First-principles data

low-density a-InGaZnO$_4$ (ρ = 5.24 g/cm³), Zn atom (bonded to 4 O; to 5 O without the defect; 3.84 Å from the defect) at an O vacancy (charge +2; the missing O was bonded to 2 In and 1 Zn; nearest metals In at 2.0 Å, In at 2.1 Å, Zn at 2.3 Å, Ga at 3.1 Å and Zn at 3.2 Å) by HSE06 on r²SCAN geometries (remark: such values missed their lab check; a learned potential made the glass; includes a lasting rearrangement of the glass) -> ⁶⁷Zn quadrupole coupling C_Q (eQV_zz/h) -29.6 MHz